{"compound": "monoclinic HfO2", "space_group": "P21/c", "system": "interstitial Rh, charge 0, spin 1/2, about C1 symmetry, nucleus: Hf with 7 O at 2.13 to 2.26 Å and 1 Rh at 2.46 Å, 2.46 Å from the atom with the most spin", "method": "DD-PBE0 on HSE06 geometries", "remark": "hardly checked against measurements for such a metal; this charge is never the stable one; the isotropic part lacks core polarization", "isotropic ¹⁷⁷Hf hyperfine coupling a [MHz]": -16.0, "axial ¹⁷⁷Hf hyperfine coupling b (A∥ = a + 2b) [MHz]": -1.08}